Simulation summary

We ran RPBE on Pd-Si divacancy in Pd2Si (P-62m) (remark: the same calculation in r2SCAN missed its lab check on diffusion in compounds; may depend on the cell's size; the crystal distorts easily, so it may depend on the cell) and found that its E_f,eff (300 °C, stoichiometric composition) is 2.01 eV.